Ba2YMgTe5 (Cmc21, No. 36)
functional: r²SCAN+rVV10
NN Mg–Te separation: 2.72 Å
NN Y–Te separation: 3.01 Å
NN Ba–Te separation: 3.43 Å

C12H13N3O4 (Cc, No. 9)
functional: r²SCAN+rVV10
hydrostatic pressure coefficient of the energy gap: -87.7 meV/GPa
calculated band gap volume deformation potential: 1.15 eV
calculated volume deformation potential of the minimum direct band gap: 1.35 eV
bulk modulus (K): 13.1 GPa